Calculated properties

Calculations on a B atom (bonded to 3 F, and to O of the surface) of intact adsorbed BF3 on SiO₂(0001) (α-quartz, 9.7 geminal silanols/nm²) (coverage 0.70 per nm²) with r2SCAN+rVV10 yield a shortest B-F bond distance of 1.34 Å, a largest bond length d(B–F) of 1.39 Å, an adsorbate–surface B–O bond length of 1.62 Å and a vertical offset Δz from the highest non-H atom of the pre-adsorption surface of 1.4 Å.
With r2SCAN+rVV10, we obtain for a B atom (bonded to 3 F, and to O of the surface) of intact adsorbed BF3 on hydroxylated α-Al2O3(0001), with 15.3 bridging OH per nm² (coverage 0.73 per nm²) a shortest B-F bond distance of 1.38 Å, a largest bond length d(B–F) of 1.40 Å, an adsorbate–surface B–O bond length of 1.54 Å and a vertical offset Δz from the highest non-H atom of the pre-adsorption surface of 1.7 Å.
With r2SCAN+rVV10, we obtain for a B atom (bonded to 3 F, and to O of the surface) of intact adsorbed BF3 on a-HfO₂ with OH coverage of 6.7 nm⁻² (coverage 0.84 per nm²) (remark: one small patch, and a learned potential made the glass; a bond of the surface opens) a shortest B-F bond distance of 1.38 Å, a largest bond length d(B–F) of 1.49 Å, an adsorbate–surface B–O bond length of 1.43 Å and a vertical offset Δz from the highest non-H atom of the pre-adsorption surface of -0.6 Å.